r2SCAN+rVV10 gives the strontium calcium zinc silicide SrCa2Zn2Si2 in No. 166 an average net Bader charge per Sr atom of 1.37 e, an average net Bader charge per Ca atom of 0.94 e, an average net Bader charge per Zn atom of -0.41 e and an average net Bader charge per Si atom of -1.22 e.

r2SCAN predicts that ScNbAs2 in R3m has a number of 4p electrons per arsenic atom in filled states of 3.8 and a centre of gravity of the occupied As 4p states with respect to the Fermi energy of -3.81 eV.